DFT results

PBE0 run on spinel-type K2Hg(CN)4 finished: lattice parameter a = 12.926 angstrom; vs expt.: a = 12.79 Å (H1_1 (spinel type), diffraction)